Computed values

Calculations on an ordered alloy with Te substituting for 1 of 16 W atoms in tungsten (space group Im-3m, #229) (charge-neutral W15Te cell with Pm-3m symmetry) with r²SCAN (remark: good to about 1 Å³) yield a volume difference from the pure host crystal per tellurium atom of 3.2 Å³.